Calculated properties

TaCl5* + H* → TaCl4* + HCl* at the Si-terminated (10-12) facet of TaSi2 with 13.8 H per nm² already preadsorbed, 1.53 nm² of surface per periodic cell | rev-vdW-DF2 (remark: the surface itself rearranges; the layer rearranges into a higher form than its reference, and a lower one may exist; the barrier may be too low, as DFT didn't follow the whole path; DFT didn't follow the whole path) | Ta-Cl distance in the transition state (breaking bond) 3.17 Å | Cl-H distance in the transition state (forming bond) 1.33 Å | magnitude of the transition state's imaginary frequency (rigid slab) 41 cm-1 | net Bader charge on the adsorbate in the transition state -0.01 e | zero-point correction to the forward barrier -0.03 eV